compound & case & functional & remark & substrate work function before coating [eV] \\
\hline
bare (111)-oriented iridium surface & ordered monolayer of the carboxylic acid C13H23F3O2 (R-COOH → RCOO* + ½ H2, R = 12,12,12-trifluorododecyl), molecular coverage 3.93 nm⁻², 1 per periodic cell & BEEF-vdW on rev-vdW-DF2 geometries & not checked against measurements & 5.72 \\